Calculations on the gas-phase dissociative electron attachment e⁻ + Me-amd → CH3NCNCH3⁻ + CH3 (parent molecule: the neutral radical of the N,N'-dimethylacetamidinato ligand) with CCSD(T)//ωB97X-D3(BJ) (remark: not checked against measurements) yield a minimum energy thermochemically required for the reaction at 0 K of 1.64 eV. Calculations on Co(CH3C(O)CHC(CH2)O)(acac)2 adsorbed on Si-terminated CoSi2(111) (acac: acetylacetonate) with rev-vdW-DF2 (remark: some starts fell apart, so it may be short-lived) yield a q_Bader(ads) of -2.10 e, a ΔΦ upon adsorption (1 adsorbate per 1.49 nm²) of -1.74 eV and a highest unscaled harmonic adsorbate frequency ω_max of 3104 cm^-1. With r²SCAN+rVV10 on rescaled rev-vdW-DF2 geometries, we obtain for I in place of one N atom 4.3 Å below the TiN(100) surface (remark: the same calculation in rev-vdW-DF2 missed its lab check on pure metals; run without spin, though it may be magnetic) a substitution energy (I taken from gaseous HI minus ½ H2, N returned to gaseous NH3 minus 3/2 H2) of 10.98 eV. Calculations on an O atom (bonded to 2 In, 1 Ga and 1 Zn; to 1 In, 1 Ga and 1 Zn without the defect; 2.44 Å from the defect) at interstitial H (charge -1; as H on metal; nearest metals In at 1.8 Å, Zn at 1.9 Å, Zn at 2.1 Å, Zn at 2.3 Å and In at 3.2 Å) in amorphous InGaZnO4 (cooled at 3 K/ps) with LAK on r²SCAN geometries (remark: such values missed their lab check; a learned potential made the glass; usually not the lowest form at this charge; includes a lasting rearrangement of the glass) yield a C_Q (e²qQ/h) of ¹⁷O of 3.80 MHz. With r2SCAN meta-GGA, we obtain for a Ta atom (bonded to 6 N at 2.17 to 2.38 Å and 1 Ta at 2.82 Å; 4.3 Å into the electrode from the electrode's outer plane) in a stack of monoclinic HfO₂(001) film with TaN(001) top and bottom electrodes (remark: one small model of the interface; the stack has a lower, rebuilt form) a Ta Bader charge (ground state) of 1.72 e. Calculations on MgO [Fm-3m] (fully relaxed (001)[110] shear deformation) with RPBE yield a true shear stress τ at γ = 21% of 20.5 GPa, a true shear stress τ at γ = 24.5% of 20.2 GPa and a true shear stress τ at γ = 28% of 18.3 GPa. With B2GP-PLYP-D3(BJ)//ωB97X-D3(BJ), we obtain for the gas-phase reaction e + SiH₂Cl → SiHCl + H⁺ + 2e (remark: not checked against measurements) a minimum energy thermochemically required for the reaction at 0 K of 16.09 eV. Calculations on a Hf atom (in HfI3; bonded to 3 I, and to 3 F of the surface) of reacted HfI4 (split into HfI3 (on F) and I (on Hf)) on monoclinic HfO₂(-111) fluorinated to 18.3 F atoms/nm² (0.76 nm⁻² coverage) with HSE06 ΔSCF on r²SCAN+rVV10 geometries (remark: its lab check passed, but had no case like this; the surface is metastable, as it has a lower form; other products may be lower; less sure for a transition metal in a compound) yield a XPS chemical shift of Hf 4f7/2 from the substrate component of -0.73 eV. With RPBE on rescaled r²SCAN geometries, we obtain for a pair of hydrogen and nitrogen interstitials in CuAl₂ [I4/mcm] (96-site supercell of the θ phase, d(H–N) = 1.03 Å, 2 host atoms adjacent to both, CN(H–Al) = 3, CN(N–Al) = 3) (remark: not checked against measurements) an Eb (positive if bound) of -0.933 eV. With optB88-vdW//rev-vdW-DF2, we obtain for the elementary step CH₃CH₂CH₃* + * → CH₃CH₂CH₂* + H* on NiSi₂(111) with Si termination (remark: not checked against measurements) a ΔrE for separately adsorbed species of -0.37 eV. Calculations on interstitial F in the W(110) subsurface (1.8 F atoms/nm², lowest-energy site 2.15–4.3 Å below the surface) with rev-vdW-DF2 (remark: this method missed its lab check on pure metals) yield an absorption energy E_abs of F referenced to HF(g) − 1/2 H₂(g) (negative when exothermic) of 5.16 eV and an energy referenced to fluorine adsorbed on the surface of 6.39 eV. With ωB97M-V//ωB97X-D3(BJ), we obtain for the gas-phase dissociation SiH(OEt)2⁻ → Si(OEt)2⁻ + H (remark: not checked against measurements) a ΔE_diss(0 K) of 3.28 eV.